First-principles data

[DFT-HSE06] β-silyl rubidium, neutral rubidium interstitial (Rbᵢ), 30-atom cell: computed largest spacing between adjacent energy levels near the Fermi level = 2.672 eV, computed HOMO-LUMO gap = 0.000 eV
[r2SCAN+SOC] LaPdAuAg (R3m), neutral Au vacancy, 32-atom cell: electronic DOS in a window of about ±0.4 eV centered on the Fermi energy = 0.408 states/eV per atom
[DFT-HSE06] Ag₄BiSb (F4̄3m), substitutional tin on the bismuth site (Sn_{Bi}), 1 in 4 (remark: doubtful: it includes the strain energy of another functional's geometry): substitutional energy = -0.04 eV
[SCAN] D022 tantalum trialuminide, substitutional ruthenium on the aluminum site (Ru_{Al}) (site 1 of 2), 1 in 27: electronic DOS in a window of about ±0.4 eV centered on the Fermi energy = 0.316 states/eV per atom
[DFT-HSE06] Ag2AsS3 (Imm2), (010) surface, 5.7 Å film: computed E_g = 0.00 eV
[DFT (LDA)] La₂Ni₃Pd₂Au₂ (Fmm2) (remark: doubtful: it includes the strain energy of another functional's geometry): mixing enthalpy with respect to Fmmm La₂Ni₃Pd₄ and Fmmm La₂Ni₃Au₄ = -20.70 meV/atom
[PET-MAD-S 1.6 (machine-learned potential)] ordered Cs₀.₆Rb₀.₄I (C2/m): ΔH_f = -1.88 eV per atom
[DFT-PBEsol] Cd₂Zn₅S₇ (R3m), substitutional iodine on the sulfur site (I_{S}) (site 5 of 7), 1 in 21: substitutional energy = 2.13 eV
[DFT-PBEsol] NbIr₂ (I4₁/amd), (0 0 1)-oriented surface, 6.0 Å film: surface energy per unit area = 3.24 J m-2
[PBEsol+D3(BJ)] Sr₈BiSb₃O₂ (Amm2): hole conductivity effective mass (directional harmonic mean) = 0.236 m_0
[DFT-HSE06] ordered Cd₀.₂Zn₀.₈O (I4̄), (1 0 0)-oriented surface, 7.3 Å film: ⟨d_NN⟩ = 1.931 Å, film thickness (nucleus to nucleus) = 6.722 Å, shortest nearest-neighbor distance = 1.866 Å
[DFT-r2SCAN] ordered AgInSe₀.₅Te₁.₅ (C2): ΔH_f = -0.41 eV per atom